Computed values

[PBEsol + Landauer transport] Σ3 (552)/(112)[1-10] asymmetric tilt grain boundary in CsCl-type IrAl (remark: the same calculation in r2SCAN missed its lab check on pure metals' clean boundaries; may not be converged): area-normalized resistance = 6.05 fΩ m², mean probability of electron backscattering at the interface = 66.4 %, Landauer conductance per unit cross-sectional area = 0.1097 ×10¹⁵ S/m²
[ωB97M-V//ωB97X-D3(BJ)] gaseous Nb(O)H2⁻, anion of: dihydridooxoniobium: ground-state multiplicity = 3